Calculated properties

| Crystal | Space group | System | Functional | Remark | Result |
|---|---|---|---|---|---|
| clean W(110) | - | reaction HfCl4 → HfCl3* + Cl* at a full inhibitor layer of 1,2,4-triazole (bound by triazole → C2H3N3*; 2.7 per nm²), surface cell area 1.48 nm², p = 10 Pa | transition-state theory on r2SCAN+rVV10 | not checked against measurements; with estimated vibrations | activation energy of the reaction from the adsorbed state, from the local Arrhenius slope at 250 °C 0.08 eV; log10 of the forward prefactor in s⁻¹ at 250 °C, with the adsorbed state as the initial state 13.1; decadic logarithm of the rate coefficient in s⁻¹ for reaction out of the adsorbed state at 250 °C 12.3; decadic logarithm of the reverse reaction rate constant, k in s⁻¹, at 250 °C 8.0; lg(rf / s⁻¹) per site, reverse reaction excluded, T = 250 °C 4.1 |
| bare monoclinic HfO2(-111) | - | B atom (in B2H6; bonded to 4 H, and to Hf of the surface) of reacted B2H6 (rearranged), coverage 0.76 per nm² | r2SCAN on r2SCAN+rVV10 geometries | other products may be lower | ground-state Bader charge of B 1.75 e; final-state Bader charge of B, including the core-hole charge -0.06 e; change in adsorbate Bader electron population from the ground state to the core-hole state (overestimates electron transfer) 0.23 |
| 3C-SiC | F-43m | H on C's site, charge +3, no free-carrier scattering | HSE06 (partly with r2SCAN force constants) + T-matrix and Boltzmann transport | the same calculation in r2SCAN missed its lab check on dopants that give free carriers; the defect's scattering is probably a little low; rough, as it's largely extrapolated to long waves; from a small supercell, whose images affect the defect strongly; rough, as an atom is too loosely held to be harmonic | phonon heat conductivity for 1 × 10²¹ defects per cubic centimeter at room temperature 62.6 W/mK |
| amorphous SiO2 with 4.1 OH per nm² | - | reaction O-H* + HfCl4 → O-HfCl3* + HCl at a full inhibitor layer of 1,3-diisopropylimidazol-2-ylidene (bound by IiPr + H* → C9H17N2*; 0.7 per nm²), 1.45 nm² cell, gas at 10 Pa | transition-state theory on HSE06-D3(BJ)//r2SCAN+rVV10 | not checked against measurements; one patch of a glass that a learned potential made; the slab has a lower form; with estimated vibrations | log10(net TOF / s⁻¹) at 150 °C, without competing reactions -1.4; log10(net TOF / s⁻¹) at 250 °C, without competing reactions 1.4; log10(net TOF / s⁻¹) at 350 °C, without competing reactions 3.2 |